First-principles data

HfSiO4 in non-crystalline form, reaction Si-O + NH3 → Si-NH2 + H-O of one molecule with one Si-O bond, single representative site, bond length 1.59 Å, bond angle 157° at the leaving O, nearest neighbors 4 O for the attacked Si and 1 Si and 1 Hf for the leaving O by PBE0-D3(BJ) on r2SCAN+rVV10 geometries (remark: a learned potential made the glass) → calculated Eg (Γ point, unreacted cell without the molecule) 6.72 eV, calculated reactant-state energy gap of the cell at the Gamma point (molecule alongside) 6.84 eV
WSe2, W knock-on, 2H phase, Se coordination 6, 150 atoms, 0 K, r2SCAN+rVV10 a and c, Miller-Bravais recoil direction [0.69 0.31 -1 -0.51], 31° from the nearest bond, impact parameter 1.3 Å relative to the Se atom 2.2 Å ahead, one trajectory, recoil energy 27.1 eV by RPBE on r2SCAN geometries (remark: not checked against measurements) → stored energy E_stored of the displacement damage after structural relaxation 9.24 eV
wurtzite GaN in P63mc, Fe on Ga's site next to interstitial Li, in its lowest form at each charge by DFT-r2SCAN (remark: not checked against measurements) → (0/1+) thermodynamic transition level above the valence band edge 1.71 eV, pressure coefficient of the (+1/0) charge transition level with respect to the valence band edge 5 meV/GPa, shift per unit pressure of the (+1/0) trap depth measured from the conduction band edge, EC − ET 31 meV/GPa
polar orthorhombic HfO2 (space group 29) with a cation-site Ce fraction of 12.5%, (111)-oriented film at +2% epitaxial strain, biaxial, one Hf28Ce4O64 special quasirandom structure, uniform switching through the Pbcm phase, oxygen ions passing through the cation planes by r2SCAN+rVV10 (remark: not checked against measurements) → polarization switching barrier 171.6 meV per formula unit, E_reversed − E_initial (dopants fixed in place) -7.0 meV per formula unit, spontaneous polarization Ps (half the switched charge along c) 74.7 μC/cm², spontaneous polarization along the film normal 42.5 μC/cm²
CH3CHCHC* → CH3CCHC* + H* on Al/Ru-terminated RuAl(110) by optB88-vdW//rev-vdW-DF2 (remark: not checked against measurements) → ΔrE for separately adsorbed species 0.12 eV
amorphous InGaZnO4 surface model (OH coverage = 6.9 nm⁻²), band of the rock of SiH3 bonded to O (mixed with the skeletal bend at SiH3 bonded to O; 2 modes per cell) at the reacting site after the step O-H* + SiH3(NiPr2) → O-SiH3* + HNiPr2, supercell cross-section 1.2 nm² by r2SCAN+rVV10 (remark: such values missed their lab check in r2SCAN+rVV10; one small patch, and a learned potential made the glass; the product may have lower forms) → intensity-weighted average harmonic wavenumber 731 cm-1, harmonic vibrational frequency upon H-to-D isotopic substitution 565 cm-1
W in Pm-3n, Cl_i migration, HCl/H2 atmosphere at 1 bar per gas, treated as a dilute solid solution with no compound precipitation by RPBE + harmonic transition-state theory on rescaled r2SCAN geometries and vibrations (remark: not checked against measurements) → log₁₀ of the permeability Φ (atoms m⁻¹ s⁻¹) at 100 °C -95.4, log₁₀ of the permeability Φ (atoms m⁻¹ s⁻¹) at 400 °C -45.2, log₁₀ of the permeability Φ (atoms m⁻¹ s⁻¹) at 800 °C -21.8
cleavage of the Si–Si bond in the Si cluster model SiF3-SiH2OH by aqueous F⁻, 3 extra explicit H2O, [etchant] = 1 M, associative pathway by LC-ωPBE-D3(BJ)/SMD//B3LYP-D4 (remark: this method missed its lab check; the change with temperature is unreliable) → log10 of the Eyring rate constant per bond (s⁻¹) at 80 °C and 1 M etchant -2.2
In-Ga-Zn oxide (amorphous, 4:1:1 metal atomic ratio), O atom (bonded to 2 Ga and 2 Zn at 1.83 to 2.41 Å), non-defective cell, melt-quench realization 5 by HSE06 on r2SCAN geometries (remark: such values missed their lab check; a learned potential made the glass) → C_Q(¹⁷O) -4.18 MHz
gaseous As(NH2), name: amidoarsenic by binary-encounter-Bethe (BEB) theory on G0W0 levels//ωB97X-D3(BJ) (remark: not checked against measurements; a ground state's spin is unsure) → position of the maximum in the electron ionisation cross-section 62 eV
amorphous GaZnO_x (Ga/Zn = 1/2), O atom (bonded to 3 Ga; 3.32 Å from the defect) at an O vacancy (charge 0; the missing O was bonded to 1 Ga and 3 Zn; nearest metals Zn at 1.7 Å, Zn at 1.8 Å, Zn at 1.9 Å, Ga at 3.0 Å and Zn at 3.2 Å) by DFT-r2SCAN (remark: such values missed their lab check; a learned potential made the glass; includes a lasting rearrangement of the glass) → C_Q(¹⁷O) 5.98 MHz, electric field gradient asymmetry parameter 0.28
interstitial O defect in the near-interface region of an amorphous Al2O3/bixbyite In2O3(001) stack, distance to interface 2 = 0.4 Å, in a-Al2O3, local coordination 2 Al + 1 In at q = +2, 4 Al at q = -2 by DFT-r2SCAN (remark: one site in one model; the defect moves or rebonds away from this site; its depth differs with its charge; the same calculation in HSE06 missed its lab check) → EV-referenced ε(0/-2) of bixbyite In2O3 1.64 eV
SiO2 on (11-20) 4H-SiC, O vacancy (charge 0; 2.2 Å into the amorphous SiO2 from the interface; nearest its centre are Si at 1.4 Å, Si at 1.5 Å and O at 2.3 Å) in a stack by PBEsol on HSE06 geometries (remark: atoms' shifts narrowly missed their lab check; one small model of the interface) → C 1s ΔBE due to the defect (initial state, single atom, r = 3.9 Å from the defect centre) 0.08 eV, Si 2p ΔBE due to the defect (initial state, single atom, r = 3.9 Å from the defect centre) 0.13 eV
formation of PtH(CH3)2(PH2) from Pt(CH3)2 and PH3 by gas-phase oxidative addition by transition-state theory with Eckart tunneling on PBE0-D3(BJ)//ωB97X-D3(BJ) (remark: the same calculation in ωB97M-V missed its lab check on rates; a lower saddle may exist; needs a change of spin, so may be far slower; may be far slower at low pressure; the pair may be trapped as a complex; a path in another spin may be far faster; strong spin-orbit coupling is left out) → log10 of the HPL rate coefficient (cm³ molecule⁻¹ s⁻¹) on the triplet PES at 100 °C -25.9, log10 of the HPL rate coefficient (cm³ molecule⁻¹ s⁻¹) on the triplet PES at 200 °C -22.9, log10 of the HPL rate coefficient (cm³ molecule⁻¹ s⁻¹) on the triplet PES at 300 °C -21.0, log10 of the HPL rate coefficient (cm³ molecule⁻¹ s⁻¹) on the triplet PES at 400 °C -19.6
all-amorphous HfO2-on-InGaZnO4 stack, Sn on Ga's site (charge +1; 3.3 Å into the amorphous InGaZnO4 from the interface; nearest its centre are Sn at 0.0 Å, O at 2.0 Å and O at 2.0 Å) in a stack by PBEsol on HSE06 geometries (remark: atoms' shifts narrowly missed their lab check; one small model of the interface; includes a wider rearrangement of the stack) → In 3d ΔBE due to the defect (initial state, single atom, r = 3.7 Å from the defect centre) 0.11 eV, Zn 2p ΔBE due to the defect (initial state, single atom, r = 3.7 Å from the defect centre) 0.33 eV, Ga 2p ΔBE due to the defect (initial state, single atom, r = 3.7 Å from the defect centre) -0.02 eV, O 1s ΔBE due to the defect (initial state, single atom, r = 3.7 Å from the defect centre) 0.31 eV
zinc blende GaAs in F-43m, Zn–vacancy defect pair (ZnGa–VAs), M_tot = 0 μ_B at q = 0, M_tot = 1 μ_B at q = -1, metastable state at q = 0 by DFT-r2SCAN (remark: one charge is never the lowest (negative U); such values missed their lab check) → PL band width W(0 K) for hole capture by the -1 state 0.12 eV
a single Co adatom on Si(100)-(2×1), with one Cl on each dimer atom by DFT-PBEsol (remark: the same calculation in r2SCAN+rVV10 missed its lab check on barriers; it lies within the top layers, so is no ordinary adatom; the saddle lies beneath the surface; functionals disagree on its spin) → lowest hopping diffusion barrier 1.345 eV
SiO2(101) (α-cristobalite, 4.9 single silanols/nm²), band of the O-H stretch of weakly hydrogen-bonded OH bonded to Si (2 modes per cell) at the reacting site before the step O-MoCl4* + BEt3 → O-MoEtCl3* + BEt2Cl (earlier: MoCl5 binds at O-H and loses Cl as HCl), supercell cross-section 1.6 nm² by r2SCAN+rVV10 → bond length averaged over the stretching bonds 0.968 Å, Cartesian harmonic force constant k coupling the two atoms along their bond 46.6 eV/Å², hydrogen bond length H···Cl or H···O 2.31 Å
bound product complex of Co(acac)2 reacting with SiH2I2 in the gas phase to Co(acac)I and SiH2IOC(CH3)(CHC(CH3)(O)), quartet; acac: acetylacetonate by ωB97X-D3(BJ) → ΔS(298 K, 1 bar) relative to separated reactants -174.7 J/(mol K), Co···I separation in the additional bonding contact between the reactants 2.63 Å, Co-I Mayer bond order (extra bond between the reactants) 0.60, sum of Hirshfeld charges on the atoms of the first reactant 0.23 e, excess of spin-up over spin-down electrons on the first reactant's atoms 2.83
wurtzite ZnO in P63mc, Cu on Zn's site next to Sn on Zn's site, in its lowest form at each charge by HSEsol (remark: not checked against measurements) → V_rel (q = +1, EF = VBM) 11.1 Å^3, relaxation volume for q = +1, EF at the CBM 13.4 Å^3, slope of defect formation energy vs. (001) biaxial tensile strain, charge state +1, Fermi level at VBM -223 meV/%, strain derivative of the defect formation energy for uniaxial stress along [100] (tensile strain positive), charge state +1, EF at the VBM, minimum over defect orientations -76 meV/%, strain coefficient of the formation energy (tension positive) for uniaxial loading along [100] with free lateral relaxation, most positive over orientations, charge +1, Fermi level at EV -54 meV/%
CN on the Al/Cu-terminated η2-CuAl(001) surface, with a the longest and b the shortest cell axis by rev-vdW-DF2 → Bader charge on the adsorbate (net) -1.06 e, adsorbate-induced work function change, one adsorbate per 1.23 nm² 0.20 eV, highest harmonic vibrational frequency of the adsorbate 1983 cm-1
clean Ge(100)-p(2×2) surface with asymmetric dimers, surface Ge atom (bonded to 3 Ge, and to Cl of the adsorbate; 0.6 Å below the adsorbate-free surface's top heavy atom) beside intact adsorbed ZrCl4, surface coverage 0.78 nm⁻² by r2SCAN on r2SCAN+rVV10 geometries → Bader effective charge of germanium in the ground state 0.22 e, Bader charge of Ge with the core hole (hole charge included) -0.01 e
amorphous In-Zn oxide (In:Zn = 1:1), O atom (bonded to 4 In; 3.93 Å from the defect) at interstitial H (charge +1; as a hydroxyl; nearest metals Zn at 2.2 Å, In at 2.6 Å, In at 2.7 Å, In at 2.7 Å and In at 2.9 Å) by HSE06 on r2SCAN geometries (remark: such values missed their lab check; a learned potential made the glass) → C_Q(¹⁷O) -2.52 MHz
amorphous In-Ga-Zn oxide (In:Ga:Zn = 5:1:3), Zn atom (bonded to 4 O; 3.97 Å from the defect) at interstitial H (charge -1; as H on metal; nearest metals Zn at 1.7 Å, Zn at 1.9 Å, In at 2.3 Å, Ga at 2.4 Å and Zn at 3.1 Å) by HSE06 on r2SCAN geometries (remark: such values missed their lab check; a learned potential made the glass; usually not the lowest form at this charge) → nuclear quadrupole coupling constant C_Q of ⁶⁷Zn 29.8 MHz
4H-SiC, Al–Al defect pair (AlSi–AlSi), 4H polytype, charge -1, spin 1/2, on the hexagonal site of Si and the hexagonal site of Si, about Cs symmetry, nucleus: Si with 4 C at 1.85 to 1.90 Å, 3.57 Å from the atom with the most spin, mean of 4 alike by PBEsol on HSE06 geometries (remark: the isotropic part lacks core polarization) → ²⁹Si isotropic hf coupling (Axx + Ayy + Azz)/3 6.68 MHz, b(²⁹Si) (A∥ = a + 2b) 0.13 MHz
Nb adatom on free-standing O-doped 1H-WS2 monolayer (one upper-face S replaced by O) by RPBE on r2SCAN+rVV10 geometries (remark: the same calculation in r2SCAN+rVV10 missed its lab check; a lower state that displaces an atom of the sheet isn't counted) → −ΔE_ads at the most stable site, relative to the free atom 1.86 eV, energy of the lowest-energy site referenced to the adatom on the pristine sheet -0.26 eV
baddeleyite-type HfO2, Ti–Li defect pair (Ti_Hf–Li_i), total spin moment of 1 μB in the +2 charge state and 0 μB in the +1 charge state by HISS (remark: the same atoms are lower as another defect; such values missed their lab check) → structural relaxation energy of the q = +2 state from the atomic positions of the q = +1 state 1.31 eV, Huang–Rhys S of the final charge state +2 after a vertical transition at the geometry of charge state +1 37, effective vibrational quantum ħΩ at charge +2 along the generalized coordinate Q between charge states +2 and +1 30 meV, structural relaxation energy of the q = +1 state from the atomic positions of the q = +2 state 1.43 eV, Huang–Rhys S of the final charge state +1 after a vertical transition at the geometry of charge state +2 40, effective vibrational quantum ħΩ at charge +1 along the generalized coordinate Q between charge states +2 and +1 31 meV
rearranged form of fluorinated α-Al2O3(1-102), with terminal F and bridging F, after replacing 0.8 O per nm² by 2 F each, 1.22 nm^2 surface supercell by r2SCAN+rVV10 (remark: a rebuilt layer, which a real surface needn't reach; from a provisional projection) → ⟨ICOHP⟩ before modification (intact back bonds to F and O, surface Al receiving 1 added F) -5.13 eV, average ICOHP of intact back bonds to F and O after modification, for surface Al bonded to 1 added F -4.70 eV
arsenic dangling-bond site (2 Ga + 1 In back bonds) with extra Cl near the interface that Al2O3 forms with the (110) surface of In0.5Ga0.5As, 1.0-Å depth in In0.5Ga0.5As relative to interface 2, where the lower (110) face of In0.5Ga0.5As meets Al2O3 by DFT-HSE06 (remark: one site in one model; the passivant doesn't stay bonded at the defect; the defect moves or rebonds away from this site; this method missed its lab check) → isotropic part of the 75As hyperfine tensor at the atom with the largest spin, charge state -1 -13.1 MHz
gaseous ZnMe(OtBu), name: (tert-butoxo)(methyl)zinc by binary-encounter-Bethe (BEB) theory on G0W0 levels//ωB97X-D3(BJ) (remark: this method missed its lab check) → total electron ionization (EI) cross-section maximum 19.4 Å²
(001)-oriented polar orthorhombic Hf0.5Zr0.5O2 (space group Pca2_1) between short-circuited oxygen-terminated IrO2(100) electrodes, 8 cation planes thick, ordered alloy, rutile IrO2 strained to fit the film, abrupt single-domain model, polarization counted from cubic fluorite, with 1/2 O added for each outermost cation at its top interface, polarized toward the top interface, at the interface that the polarization points toward by r2SCAN+rVV10 (remark: not checked against measurements; an electrode reconstructed; the film reconstructed here) → interlayer spacing between the last cation layer of the film and the first electrode layer 1.84 Å, intralayer buckling of the electrode's 1st layer 0.65 Å, Bader charge summed over the near half of the electrode, per interface area 0.15 e/nm², mean Bader charge q_Bader of the film's outermost O -1.14 e, furthest extent of the film's oxygen beyond its last cation layer towards the electrode 1.77 Å
CH3CCH adsorbed on Al-terminated D023-ZrAl3(110) by detailed balance with unit sticking on RPBE//rev-vdW-DF2 (remark: the same calculation in rev-vdW-DF2 missed its lab check on binding energies) → log10(k_des/s⁻¹) at 200 °C 2.0, log10(k_des/s⁻¹) at 300 °C 4.6, log10(k_des/s⁻¹) at 400 °C 6.5